First-principles data

B on N's site in h-BN [P63/mmc] (at the measured lattice, charge +1, spin 1/2, about C1 symmetry, nucleus: B with 3 N at 1.44 to 1.46 Å, 3.83 Å from the atom with the most spin) was studied in r²SCAN on HSE06 geometries (remark: the state is in doubt), where its quadrupole coupling eQVzz/h of ¹¹B equals 3.68 MHz and its net spin on the atom (in its Voronoi cell) equals 0.014 electrons.